Simulation summary

rock-salt TiC | r2SCAN | ε_misfit on 4H-SiC(0001) (best match with symmetry retained): 0.6 % | minimum matching area on 4H-SiC(0001) within 2% lattice mismatch: 8 Å² | strain ε of the best simple, symmetry-retaining epitaxial fit to 4H-SiC(0001): 0.6 % | in-plane strain for the closest simple match to a 4H-SiC(0001) substrate: 0.6 %
P3̄1m BaSb₂O₆(101̄1)/R3̄c LaAlO₃(112̄0) interface | r2SCAN+rVV10 | interfacial work of separation: 1.38 J/m2 | shortest interatomic distance across the interface: 1.85 Å | potential step due to the interface dipole: 0.200 eV
P-3m1 NiTe2(0001) on P21/c ZrO2(110) | r2SCAN+rVV10 | shortest interatomic distance across the interface: 3.01 Å | potential step due to the interface dipole: -0.0498 eV
monolayer InOBr stacked on monolayer GeS | r2SCAN+rVV10 | areal binding energy: 12.1 meV Å⁻² | interlayer distance: 3.34 Å | interface dipole barrier: -0.0718 eV
Fm-3m HoTe(100) on F-43m ZnSe(110) | r2SCAN+rVV10 | shortest interatomic distance across the interface: 2.74 Å | potential step due to the interface dipole: -1.00 eV
Y3Si5 on AlGaAs2(110) | r2SCAN with HSE06 band edges (remark: this method failed a lab check: a barrier's change between two contacts on one III–V crystal; this method failed a lab check: a barrier's change between two nitrides or other such compounds on Si or Ge) | n-type SBH: 0.904 eV | p-type SBH: 0.835 eV
monolayer CdBr₂ stacked on monolayer WS₂ | HSE06 with r2SCAN's spin-orbit shift | calculated band gap Eg of the bottom layer: 2.04 eV | calculated band gap Eg of the top layer: 4.38 eV
P6/mmm SrPd₅(0001)/F4̄3m ZnS(110) interface | r2SCAN+rVV10 | shortest interatomic distance across the interface: 2.36 Å | potential step due to the interface dipole: -0.907 eV
Im3̄m Ir₃Ge₇(100)/P4₂/nmc HgI₂(001) interface | r2SCAN+rVV10 (remark: this method failed a lab check: work of separation) | interfacial work of separation: 0.602 J/m2
CoAl on top of CdTe(110) | r2SCAN | specific interface energy γi: 1.27 J/m2
ML MoS₂/In(101) | r2SCAN+rVV10 | unrelaxed W_sep: 0.454 J/m2 | interlayer distance: 3.13 Å | contact work function: 3.92 eV | VL shift on addition of the two-dimensional layer: 0.575 eV
t-AlF₃(1 0 1) | r2SCAN | ionization energy: 9.41 eV
In0.3125Al0.3125Ga0.375As0.3125Sb0.6875/In0.875Al0.125As on InAs(110) | HSE06 + spin-orbit coupling | CBO (second layer − the first layer): -0.705 eV | VBO (first layer − the second layer): 0.429 eV | calculated band gap Eg of the first layer: 0.732 eV | calculated band gap Eg of the second layer: 0.457 eV
amorphous ZrO₂/W₃Zr interface | r2SCAN (remark: a learned potential made the glass; this method failed a lab check: effective work function on HfO₂) | eWF: 3.78 eV
I4₁/amd Sn(110)/P2₁/c Co₂Al₉(011) interface | r2SCAN+rVV10 | interfacial work of separation: 1.76 J/m2 | shortest interatomic distance across the interface: 2.52 Å | work function difference (film minus the substrate): 0.293 eV
Cu2WS4 on MoS2 | r2SCAN+rVV10 | areal binding energy: 14.6 meV Å⁻² | interlayer distance: 3.28 Å | interface dipole barrier: -0.0274 eV